Relaxed structures from a DFT study of Ge on As's site at the B core of the 90° Shockley partial in BAs (F-43m)

They can include metastable forms and reference structures, such as a clean host or a free molecule. Learned potentials proposed many of the starting structures, and made any amorphous part.

The defect in the dipole's cell (As287B288Ge, charge +1), relaxed in r2SCAN:
576
Lattice="16.5858 -16.6472 0.0114 18.557 16.6472 -0.0169 0 0 13.5337" pbc="T T T"
As 17.326 -14.202 0.021
B 19.238 -13.488 0.022
As 13.286 -11.442 0.015
As 19.149 -11.419 0.015
B 15.238 -10.737 0.017
B 21.066 -10.698 0.011
As 9.284 -8.675 0.015
As 15.205 -8.656 0.012
As 21.038 -8.646 0.009
B 17.162 -7.965 0.012
As 17.182 -5.89 0.011
As 22.988 -5.917 0.004
B 24.934 -5.263 0.02
B 13.271 -5.179 0.006
B 19.145 -5.202 0.009
B 7.284 -5.148 0.005
As 24.966 -3.211 0.03
As 13.349 -3.094 0.007
As 19.226 -3.128 0.009
B 3.22 -2.422 0.022
B 15.36 -2.416 0.009
B 21.198 -2.449 0.001
As 15.57 -0.342 0.021
B 0.985 0.359 0.03
B 17.557 0.352 0.004
As 17.792 2.424 0.009
As 29.997 2.376 0.015
As 6.455 2.52 0.006
As 12.042 2.532 0.024
B 25.823 3.016 0.034
B 19.783 3.12 0.006
B 31.938 3.128 0.009
B 13.988 3.162 0.009
As 25.849 5.136 0.015
As 14.069 5.217 0.01
As 19.89 5.197 0.006
B 27.84 5.847 0.003
B 16.015 5.897 0.006
B 21.875 5.881 0.008
As 10.248 7.972 -0.004
As 16.051 7.959 0.006
As 21.911 7.971 0.005
B 12.189 8.631 0.016
B 17.993 8.659 0.002
B 23.885 8.666 0.009
As 12.182 10.672 0.032
As 17.978 10.731 0
As 23.872 10.774 0
B 14.104 11.37 -0.004
B 19.917 11.435 0
As 19.84 13.512 -0.001
B 15.942 14.178 -0.008
B 26.908 -2.584 0.109
As 2.989 -0.332 0.063
B 6.731 0.48 0.071
B 11.562 0.541 0.273
As 27.214 -0.589 0.412
B 9.897 0.553 1.106
As 29.491 -0.558 1.543
As 10.327 -3.015 1.595
As 9.287 2.533 1.55
B 7.359 5.967 1.648
As 14.407 -14.214 1.709
B 16.334 -13.498 1.712
As 16.236 -11.427 1.707
As 22.03 -11.384 1.698
B 12.257 -10.783 1.706
B 18.171 -10.728 1.707
As 12.239 -8.671 1.698
As 18.137 -8.657 1.703
As 23.93 -8.648 1.681
B 8.293 -7.96 1.706
B 14.215 -7.97 1.705
B 20.079 -7.96 1.702
B 25.874 -8.007 1.698
As 25.874 -5.977 1.706
As 14.235 -5.877 1.705
As 20.096 -5.897 1.701
As 8.3 -5.83 1.696
B 16.217 -5.195 1.704
B 22.047 -5.22 1.697
B 10.292 -5.133 1.654
As 22.114 -3.153 1.698
As 4.253 -3.09 1.713
As 16.299 -3.115 1.707
B 29.703 -2.584 1.696
B 24.066 -2.493 1.714
B 12.392 -2.369 1.683
B 18.288 -2.427 1.7
B 6.218 -2.344 1.722
As 18.481 -0.353 1.69
As 24.238 -0.409 1.682
B 20.484 0.342 1.667
B 33.231 0.348 1.682
B 14.679 0.365 1.718
As 14.894 2.437 1.703
As 20.743 2.412 1.689
As 3.632 2.462 1.707
B 28.871 2.983 1.703
B 16.859 3.124 1.7
B 22.78 3.077 1.691
B 5.508 3.215 1.697
B 11.162 3.28 1.692
As 28.828 5.122 1.694
As 16.963 5.196 1.698
As 22.859 5.17 1.696
As 11.191 5.293 1.697
B 24.86 5.837 1.715
B 13.134 5.921 1.7
B 18.926 5.892 1.696
As 13.153 7.963 1.706
As 18.967 7.969 1.695
As 24.881 7.96 1.701
B 15.087 8.65 1.698
B 20.927 8.667 1.694
As 15.072 10.707 1.697
As 20.915 10.752 1.692
B 16.994 11.417 1.692
B 22.873 11.467 1.693
As 16.92 13.485 1.685
B 18.832 14.201 1.688
As 18.617 16.292 1.696
B 27.805 -5.323 1.755
As 27.8 -3.295 1.799
As 12.705 -0.295 1.766
B 3.964 0.39 1.759
As 26.738 2.315 1.775
As 6.058 -0.246 1.858
B 26.194 0.284 1.938
As 9.858 -0.24 3.075
B 9.413 -2.305 3.291
As 32.278 -0.384 3.342
B 23.304 0.305 3.344
B 30.236 0.31 3.315
B 8.34 3.287 3.264
As 8.323 5.306 3.322
As 17.329 -14.202 3.403
B 19.239 -13.486 3.408
As 13.282 -11.449 3.396
As 19.148 -11.421 3.399
B 15.236 -10.743 3.397
B 21.066 -10.713 3.396
As 9.282 -8.679 3.397
As 15.205 -8.661 3.395
As 21.036 -8.659 3.393
B 11.254 -7.956 3.386
B 17.162 -7.968 3.394
B 22.969 -7.982 3.38
As 17.183 -5.893 3.393
As 22.974 -5.942 3.387
As 11.265 -5.839 3.371
B 24.915 -5.319 3.392
B 13.259 -5.164 3.398
B 19.144 -5.202 3.392
B 7.313 -5.105 3.395
As 24.93 -3.3 3.398
As 30.642 -3.211 3.407
As 13.319 -3.068 3.408
As 19.225 -3.131 3.389
As 7.304 -2.966 3.39
B 3.204 -2.427 3.397
B 15.345 -2.409 3.403
B 21.189 -2.446 3.386
As 21.351 -0.37 3.37
As 2.978 -0.336 3.411
As 15.547 -0.336 3.435
B 0.996 0.361 3.387
B 17.561 0.353 3.404
As 17.796 2.425 3.391
As 23.714 2.365 3.413
As 29.966 2.385 3.375
As 12.025 2.475 3.38
As 6.458 2.566 3.399
B 13.974 3.139 3.393
B 19.789 3.116 3.384
B 31.926 3.118 3.376
As 25.843 5.13 3.432
As 14.061 5.205 3.391
As 19.893 5.196 3.385
B 27.839 5.84 3.394
B 16.011 5.889 3.388
B 21.879 5.88 3.386
B 10.247 5.965 3.38
As 10.25 7.991 3.39
As 16.047 7.953 3.387
As 21.916 7.974 3.384
B 12.194 8.634 3.402
B 17.99 8.655 3.386
B 23.892 8.677 3.388
As 12.189 10.667 3.421
As 17.975 10.727 3.383
As 23.891 10.79 3.382
B 14.103 11.381 3.395
B 19.912 11.43 3.382
As 19.832 13.506 3.377
B 15.94 14.18 3.375
B 26.827 -2.596 3.507
B 11.799 0.389 3.457
B 25.813 3.009 3.476
B 6.92 0.571 3.69
As 26.515 -0.593 3.811
B 8.564 0.561 4.414
As 24.225 -0.565 4.928
As 9.186 2.524 4.935
As 10.299 -3.01 5.041
B 33.221 0.347 5.044
B 7.366 5.958 5.038
As 14.392 -14.217 5.087
B 16.325 -13.505 5.093
As 16.231 -11.432 5.091
As 22.032 -11.383 5.094
B 12.281 -10.751 5.087
B 18.167 -10.733 5.091
As 12.255 -8.656 5.078
As 18.133 -8.663 5.087
As 23.935 -8.651 5.07
B 8.29 -7.966 5.089
B 14.223 -7.961 5.085
B 20.073 -7.968 5.084
B 25.873 -7.989 5.09
As 25.874 -5.958 5.098
As 14.243 -5.875 5.083
As 20.087 -5.909 5.084
As 8.293 -5.843 5.083
B 27.81 -5.308 5.124
B 16.223 -5.194 5.084
B 22.032 -5.243 5.079
B 10.279 -5.129 5.065
As 22.083 -3.193 5.079
As 4.226 -3.118 5.082
As 16.309 -3.117 5.086
B 24.023 -2.579 5.074
B 29.662 -2.508 5.087
B 6.161 -2.365 5.079
B 12.347 -2.352 5.12
B 18.295 -2.425 5.082
As 18.491 -0.351 5.089
As 29.48 -0.413 5.054
B 20.473 0.348 5.07
B 3.843 0.377 5.119
B 14.586 0.369 5.146
As 14.886 2.438 5.092
As 20.73 2.418 5.082
As 3.631 2.465 5.089
B 16.859 3.121 5.082
B 22.748 3.098 5.083
B 28.953 3.087 5.095
B 5.514 3.22 5.094
B 11.126 3.176 5.063
As 11.175 5.234 5.066
As 16.962 5.195 5.081
As 22.847 5.182 5.083
As 28.878 5.175 5.082
B 13.12 5.898 5.082
B 18.927 5.887 5.078
B 24.845 5.859 5.099
As 13.147 7.948 5.089
As 18.965 7.964 5.077
As 24.873 7.967 5.084
B 15.085 8.637 5.079
B 20.924 8.657 5.077
As 15.075 10.691 5.077
As 20.907 10.74 5.073
B 16.994 11.416 5.074
B 22.859 11.446 5.072
As 16.925 13.489 5.069
B 18.839 14.201 5.07
As 18.631 16.293 5.057
As 27.799 -3.276 5.16
As 5.795 -0.282 5.168
As 12.515 -0.265 5.245
As 26.986 2.348 5.164
B 27.53 0.306 5.326
As 8.669 -0.267 6.405
As 11.276 -5.858 6.749
B 9.139 -2.331 6.662
As 21.429 -0.379 6.728
As 32.358 -0.377 6.747
B 23.482 0.306 6.7
B 30.415 0.305 6.715
As 23.752 2.374 6.744
B 8.342 3.256 6.665
As 8.321 5.283 6.722
As 17.325 -14.203 6.788
B 19.235 -13.491 6.788
As 13.287 -11.443 6.782
As 19.15 -11.421 6.782
B 15.238 -10.737 6.783
B 21.066 -10.699 6.778
As 9.283 -8.677 6.782
As 15.205 -8.656 6.779
As 21.039 -8.647 6.776
B 11.258 -7.965 6.767
B 17.162 -7.965 6.779
B 22.978 -7.967 6.765
As 17.183 -5.889 6.778
As 22.989 -5.918 6.773
B 24.934 -5.262 6.788
B 7.259 -5.169 6.774
B 13.269 -5.178 6.774
B 19.145 -5.201 6.776
As 24.966 -3.21 6.797
As 30.644 -3.226 6.762
As 7.192 -3.077 6.766
As 13.349 -3.092 6.775
As 19.227 -3.127 6.776
B 3.215 -2.427 6.787
B 15.362 -2.416 6.776
B 21.198 -2.449 6.768
As 2.982 -0.337 6.826
As 15.579 -0.342 6.79
B 0.983 0.357 6.795
B 6.737 0.399 6.839
B 17.562 0.352 6.771
As 17.793 2.424 6.776
As 29.997 2.376 6.782
As 6.486 2.492 6.772
As 12.066 2.551 6.791
B 25.823 3.015 6.801
B 19.782 3.119 6.772
B 31.938 3.127 6.775
B 14.002 3.177 6.776
As 25.848 5.135 6.782
As 14.077 5.226 6.776
As 19.888 5.194 6.773
B 27.839 5.847 6.77
B 10.248 5.944 6.755
B 16.02 5.903 6.773
B 21.871 5.876 6.775
As 10.252 7.975 6.762
As 16.053 7.963 6.773
As 21.906 7.963 6.772
B 12.191 8.635 6.783
B 17.994 8.66 6.769
B 23.875 8.656 6.776
As 12.184 10.674 6.799
As 17.977 10.731 6.767
As 23.86 10.753 6.768
B 14.106 11.372 6.762
B 19.915 11.433 6.766
As 19.838 13.509 6.765
B 15.944 14.179 6.758
B 26.908 -2.584 6.876
B 11.614 0.566 7.052
As 27.215 -0.589 7.179
B 9.961 0.562 7.731
As 29.492 -0.558 8.31
As 9.329 2.534 8.293
B 10.285 -5.129 8.413
As 10.31 -3.011 8.351
B 12.392 -2.356 8.446
As 24.238 -0.409 8.449
B 20.484 0.342 8.434
B 5.509 3.201 8.449
B 7.363 5.957 8.417
As 14.407 -14.214 8.476
B 16.333 -13.499 8.478
As 16.236 -11.427 8.474
As 22.035 -11.393 8.458
B 12.257 -10.784 8.472
B 18.171 -10.728 8.472
As 12.239 -8.674 8.463
As 18.137 -8.657 8.469
As 23.934 -8.655 8.451
B 8.292 -7.962 8.474
B 14.214 -7.97 8.471
B 20.078 -7.959 8.467
B 25.875 -8.008 8.465
As 25.875 -5.978 8.474
As 14.235 -5.877 8.471
As 20.096 -5.896 8.467
As 8.293 -5.836 8.461
B 27.805 -5.323 8.522
B 16.217 -5.195 8.471
B 22.047 -5.219 8.465
As 22.114 -3.152 8.465
As 4.243 -3.102 8.482
As 16.301 -3.115 8.473
B 29.704 -2.584 8.463
B 24.066 -2.493 8.481
B 6.198 -2.364 8.491
B 18.289 -2.426 8.467
As 18.483 -0.353 8.458
As 12.732 -0.286 8.53
B 33.232 0.348 8.45
B 3.953 0.378 8.525
B 14.697 0.364 8.491
As 26.738 2.314 8.542
As 14.9 2.439 8.47
As 20.743 2.412 8.457
As 3.634 2.457 8.47
B 28.871 2.983 8.47
B 16.862 3.126 8.469
B 22.779 3.077 8.459
B 11.177 3.301 8.452
As 28.828 5.121 8.461
As 16.964 5.197 8.465
As 22.858 5.168 8.463
As 11.204 5.305 8.461
B 24.859 5.835 8.482
B 13.141 5.932 8.466
B 18.926 5.892 8.464
As 13.159 7.969 8.473
As 18.965 7.968 8.462
As 24.878 7.957 8.468
B 15.09 8.655 8.465
B 20.924 8.664 8.462
As 15.074 10.71 8.464
As 20.911 10.747 8.46
B 16.995 11.418 8.459
B 22.865 11.458 8.46
As 16.921 13.486 8.453
B 18.832 14.201 8.456
As 18.619 16.292 8.463
As 27.801 -3.295 8.566
As 6.01 -0.267 8.615
B 26.194 0.283 8.705
As 9.848 -0.235 9.768
B 8.346 3.247 10.018
B 11.254 -7.958 10.149
B 22.969 -7.984 10.145
As 11.266 -5.842 10.128
B 9.408 -2.308 10.051
As 21.351 -0.37 10.138
As 32.279 -0.384 10.109
B 23.304 0.305 10.111
B 30.236 0.31 10.082
As 29.966 2.384 10.143
As 12.026 2.478 10.139
B 31.926 3.117 10.143
As 8.331 5.284 10.091
B 10.248 5.96 10.146
As 23.89 10.79 10.148
As 19.831 13.505 10.146
B 15.94 14.18 10.143
As 17.329 -14.202 10.17
B 19.238 -13.486 10.169
As 13.282 -11.449 10.162
As 19.148 -11.421 10.163
B 15.236 -10.743 10.163
B 21.067 -10.714 10.155
As 9.282 -8.68 10.163
As 15.205 -8.662 10.161
As 21.036 -8.66 10.156
B 17.162 -7.968 10.16
As 17.183 -5.893 10.16
As 22.974 -5.943 10.154
B 24.916 -5.32 10.159
B 13.259 -5.163 10.161
B 19.144 -5.202 10.158
B 7.312 -5.105 10.161
As 24.93 -3.3 10.165
As 30.642 -3.211 10.174
As 13.32 -3.068 10.167
As 19.225 -3.13 10.156
As 7.302 -2.965 10.156
B 3.201 -2.428 10.166
B 15.347 -2.409 10.168
B 21.188 -2.446 10.153
As 2.975 -0.337 10.18
As 15.554 -0.336 10.205
B 0.995 0.361 10.159
B 11.784 0.397 10.201
B 17.565 0.353 10.176
As 17.797 2.425 10.16
As 23.714 2.365 10.18
As 6.453 2.557 10.151
B 25.813 3.009 10.243
B 13.974 3.14 10.159
B 19.789 3.117 10.153
As 25.843 5.13 10.2
As 14.062 5.205 10.157
As 19.893 5.196 10.153
B 27.839 5.839 10.161
B 16.011 5.889 10.156
B 21.879 5.88 10.153
As 10.25 7.988 10.156
As 16.048 7.953 10.155
As 21.915 7.974 10.151
B 12.194 8.632 10.169
B 17.99 8.655 10.154
B 23.892 8.677 10.155
As 12.189 10.666 10.189
As 17.974 10.727 10.151
B 14.103 11.38 10.163
B 19.911 11.43 10.15
B 26.827 -2.596 10.274
B 6.883 0.556 10.41
As 26.514 -0.593 10.578
B 8.521 0.51 11.088
As 24.225 -0.565 11.696
As 9.187 2.494 11.715
As 12.254 -8.655 11.844
As 23.935 -8.654 11.833
B 20.073 -7.97 11.849
As 14.242 -5.875 11.848
As 20.087 -5.91 11.85
As 8.299 -5.838 11.847
B 22.032 -5.243 11.845
B 10.287 -5.139 11.822
As 22.083 -3.193 11.845
As 10.315 -3.021 11.792
B 24.023 -2.579 11.841
B 18.295 -2.425 11.85
B 6.172 -2.349 11.849
As 29.48 -0.414 11.821
B 20.473 0.348 11.838
B 33.221 0.347 11.812
As 20.731 2.419 11.85
B 5.513 3.229 11.848
B 11.12 3.165 11.826
As 11.169 5.228 11.833
As 16.961 5.195 11.848
As 28.879 5.175 11.849
B 7.368 5.95 11.799
B 13.117 5.892 11.849
B 18.927 5.888 11.846
As 18.966 7.965 11.845
B 15.084 8.634 11.846
B 20.926 8.66 11.844
As 15.074 10.69 11.845
As 20.91 10.744 11.841
B 16.993 11.415 11.842
B 22.864 11.453 11.839
As 16.925 13.488 11.837
B 18.839 14.201 11.838
As 18.631 16.293 11.826
As 14.392 -14.217 11.855
B 16.325 -13.505 11.86
As 16.231 -11.432 11.857
As 22.028 -11.379 11.854
B 12.281 -10.75 11.854
B 18.167 -10.733 11.856
As 18.132 -8.663 11.853
B 8.291 -7.965 11.856
B 14.223 -7.961 11.851
B 25.873 -7.992 11.856
As 25.874 -5.96 11.865
B 27.809 -5.31 11.891
B 16.222 -5.194 11.851
As 27.799 -3.277 11.927
As 4.231 -3.11 11.851
As 16.308 -3.118 11.852
B 29.662 -2.509 11.854
B 12.351 -2.36 11.878
As 18.493 -0.351 11.858
As 5.81 -0.266 11.936
B 3.843 0.385 11.891
B 14.576 0.369 11.91
As 26.986 2.348 11.931
As 14.881 2.436 11.858
As 3.627 2.467 11.852
B 16.856 3.12 11.85
B 22.749 3.099 11.85
B 28.953 3.087 11.862
As 22.848 5.184 11.85
B 24.846 5.86 11.867
As 13.144 7.944 11.856
As 24.875 7.97 11.851
As 12.492 -0.273 11.996
B 27.53 0.306 12.093
Ge 8.705 -0.263 13.124
B 9.242 -2.325 13.427
B 8.342 3.248 13.435
B 11.259 -7.965 13.534
B 22.977 -7.966 13.528
As 11.278 -5.857 13.515
As 30.643 -3.227 13.529
As 7.218 -3.026 13.531
As 21.43 -0.379 13.495
As 32.356 -0.377 13.514
B 23.483 0.306 13.467
B 30.414 0.305 13.482
As 23.753 2.374 13.511
As 8.312 5.282 13.488
B 10.245 5.936 13.522
